Calculations on Pt14PdTi [P4/mmm, no. 123] with r²SCAN yield an unscreened plasma energy of the conduction electrons of 5.10 eV, a lowest unscreened intraband plasma energy over electric-field directions of 4.81 eV, a plasmonic FOM (−Re ε/Im ε) at 633 nm of 0.77, a total solar absorptance of an opaque surface of 23 %, a visible transmittance T_vis at a film thickness of 10 nm of 15 % and a spectral width of the hyperbolic regime of 0.00 eV.
With r²SCAN, we obtain for Co2HfSiB [I4mm, no. 107] an unscreened plasma energy of the conduction electrons of 4.54 eV, a lowest unscreened intraband plasma energy over electric-field directions of 3.79 eV, a lowest plasmon energy of 19.35 eV, a plasmonic FOM (−Re ε/Im ε) at 633 nm of 0.13, a total solar absorptance of an opaque surface of 43 % and a visible transmittance T_vis at a film thickness of 10 nm of 28 %.
With r²SCAN, we obtain for Y2SrS3 [Immm, no. 71] an unscreened plasma energy of the conduction electrons of 5.02 eV, a lowest unscreened intraband plasma energy over electric-field directions of 4.39 eV, a lowest plasmon energy of 2.48 eV, an above-plasmon transparency window width of 1.59 eV, a plasmonic FOM (−Re ε/Im ε) at 633 nm of 2.5 and a total solar absorptance of an opaque surface of 35 %.
With r²SCAN, we obtain for Al5MnY [P4/mmm, no. 123] an unscreened plasma energy of the conduction electrons of 3.54 eV, a lowest unscreened intraband plasma energy over electric-field directions of 3.37 eV, a lowest plasmon energy of 15.58 eV, a plasmonic FOM (−Re ε/Im ε) at 633 nm of 0.08, a total solar absorptance of an opaque surface of 41 % and a visible transmittance T_vis at a film thickness of 10 nm of 22 %.
Calculations on IrRhMnW [Pmmm, no. 47] with r²SCAN yield an unscreened plasma energy of the conduction electrons of 5.56 eV, a lowest unscreened intraband plasma energy over electric-field directions of 5.37 eV, a total solar absorptance of an opaque surface of 38 %, a visible transmittance T_vis at a film thickness of 10 nm of 9 %, a spectral width of the hyperbolic regime of 0.00 eV and an average imaginary part of the interband relative permittivity (800–2500 nm) of 32.
With r²SCAN, we obtain for Mo4W5 [C2/m, no. 12] an unscreened plasma energy of the conduction electrons of 7.44 eV, a lowest unscreened intraband plasma energy over electric-field directions of 7.28 eV, a lowest plasmon energy of 10.69 eV, a total solar absorptance of an opaque surface of 36 %, a visible transmittance T_vis at a film thickness of 10 nm of 16 % and a spectral width of the hyperbolic regime of 0.00 eV.
Calculations on CoCrV4 [P4/mmm, no. 123] with r²SCAN yield an unscreened plasma energy of the conduction electrons of 4.58 eV, a lowest unscreened intraband plasma energy over electric-field directions of 3.59 eV, a lowest plasmon energy of 12.69 eV, a total solar absorptance of an opaque surface of 38 %, a visible transmittance T_vis at a film thickness of 10 nm of 15 % and a spectral width of the hyperbolic regime of 0.00 eV.
With r²SCAN, we obtain for Nb3VRu4 [P4/mmm] an unscreened plasma energy of the conduction electrons of 5.09 eV, a lowest unscreened intraband plasma energy over electric-field directions of 3.49 eV, a lowest plasmon energy of 10.49 eV, a total solar absorptance of an opaque surface of 36 %, a visible transmittance T_vis at a film thickness of 10 nm of 12 % and a spectral width of the hyperbolic regime of 0.00 eV.